DFT results

magnesium titanate (I4/mcm) by mBJ (remark: doubtful) → CBM effective mass 1.01 m_0
Li2TaNbO6 (Fm-3m), at 5 GPa by r²SCAN (remark: doubtful) → CBM effective mass 0.42 m_0
SiO2 (Pna21), +1.5% biaxial strain in the (001) plane by PBE+D3(BJ) → CBM effective mass 0.56 m_0 [experiment: SiO2 (amorphous): electron mass 0.5 m_e (film, tunnelling effective mass, thermally grown thin oxide, Fowler-Nordheim tunnelling)]
Ga₂AlN₃ (Immm) by DFT-LDA → CBM effective mass 0.29 m_0
CuGaPCl (I2₁2₁2₁), -1.5% biaxial strain in the (001) plane by GLLB-SC (remark: doubtful) → CBM effective mass 0.45 m_0
antimony trisulfide, 2D slab by DFT-LDA → CBM effective mass 0.20 m_0
Ge₂SeTe (Pmn2₁) by r²SCAN → CBM effective mass 0.36 m_0
Ga₄TeSeS₂ (Pm) by PBEsol+SOC → CBM effective mass 0.32 m_0
YSc₂In₂N₅ (R3m) by GGA-PBE → CBM effective mass 0.56 m_0
PbSi₄C₅ (R3m) by DFT-LDA → CBM effective mass 0.37 m_0
Ga₄AlP₅ (R3m) by DFT-LDA → CBM effective mass 0.39 m_0
HgBe₅Te₆ (Cm) by GGA-PBEsol → CBM effective mass 0.34 m_0
hafnium silicate (Cmmm) by GGA-PBE → CBM effective mass 0.51 m_0
InGaAlSb₃ (P3m1) by LAK → CBM effective mass 0.05 m_0
dicesium trisulfide (Cmc2₁), +3.6% shear strain between [010] and [001] by r2SCAN+rVV10 → CBM effective mass 0.65 m_0
In2Ga4Se3S3, sheet by GGA-PBE → CBM effective mass 0.21 m_0